HSE06 on r²SCAN geometries run on a-InGaZnO4, O atom (bonded to 2 Ga and 1 Zn; 2.77 Å from the defect) at an O vacancy (charge 0; the missing O was bonded to 3 In and 1 Ga; nearest metals In at 1.7 Å, In at 2.2 Å, Ga at 2.2 Å, In at 2.3 Å and Ga at 3.5 Å) (remark: such values missed their lab check; a learned potential made the glass; it may ionize in a larger cell) finished: oxygen-17 quadrupolar coupling C_Q = 4.73 MHz